First-principles data

At the r2SCAN+rVV10 level, non-polar orthorhombic (Pbcn) HfO2 with Mg on 3.12% of the cation sites, compensating vacancies on 1.56% of the O sites and uncompensated vacancies on 1.56% of the O sites (stress-free, one quasi-random Hf31MgO62 cell) shows an effective coordination number of Mg of 4.9, a mean bond length of Mg of 2.035 Å, an effective coordination number of Hf of 5.7, a mean bond length of Hf of 2.076 Å, an effective coordination number of O of 2.9 and a mean bond length of O of 2.077 Å.
According to r2SCAN+rVV10, antipolar orthorhombic (Pbca) HfO2 with Mg on 6.25% of the cation sites and compensating vacancies on 3.12% of the O sites (clamped to the polar phase's (111) plane at -2% biaxial strain, in its own lowest orientation, one quasi-random Hf30Mg2O62 cell) has an effective coordination number of Mg of 5.7, a mean bond length of Mg of 2.112 Å, an effective coordination number of Hf of 6.6, a mean bond length of Hf of 2.114 Å, an effective coordination number of O of 3.4 and a mean bond length of O of 2.114 Å.